| crystal | space group | system | functional | ¹⁴N principal hyperfine coupling constant (smallest in magnitude) [MHz] | ¹⁴N A-tensor eigenvalue of intermediate magnitude [MHz] | largest-magnitude principal value of the ¹⁴N hyperfine tensor [MHz] | core contribution to A$_{iso}$(¹⁴N) [MHz] |
|---|---|---|---|---|---|---|---|
| wurtzite AlN | P63mc | Na on Al's site, charge -1, spin 1/2, about Cs symmetry, nucleus: N with 3 Al at 1.80 to 1.82 Å and 1 Na at 2.17 Å, 3.61 Å from the atom with the most spin, mean of 2 alike | HSE06 hybrid DFT | -0.43 | -0.45 | 3.36 | -1.18 |